| Formula | Symmetry | Case | Functional | Strong-absorption edge at α = 10 × 10⁴ cm⁻¹ [eV] | Reflectivity at 589 nm [%] | Optical constant n at 589 nm | Extinction coefficient k at 589 nm | Optical constant n at 193 nm | Extinction coefficient k at 193 nm |
|---|---|---|---|---|---|---|---|---|---|
| GaAl4N2P3 | I-4m2 | - | r2SCAN meta-GGA | 3.332 | 24.46 | 2.944 | 0.181 | 2.245 | 2.426 |
| Zn₂MgWO₆ | P2₁/c | - | DFT (PBEsol) | 2.979 | 21.77 | 2.749 | 0.000 | 1.796 | 0.658 |
| Mg₂Hg₃Se₅ | I4̄m2 | on the lattice of Mg2Hg3S5 | r2SCAN meta-GGA | 2.413 | 24.01 | 2.881 | 0.322 | 2.749 | 1.494 |
| SO3 | P-421c | - | r2SCAN meta-GGA | 7.249 | 6.466 | 1.682 | 0.000 | 2.001 | 0.003 |